Compound, Symmetry, Functional, "Electrons per atom (filled shells, Rb 4p)", "Band centre from the valence band top (filled shells, Rb 4p) [eV]", "Electrons per atom (filled shells, Np 6d)", "Electrons per atom (filled shells, Np 5f)", "Band centre from the valence band top (filled shells, Np 5f) [eV]", "Electrons per atom (filled shells, Sb 5s)"
Rb4Np3SbTe8, "R-3m, No. 166", r2SCAN+rVV10, 6.0, -11.78, 1.9, 4.2, -0.70, 2.0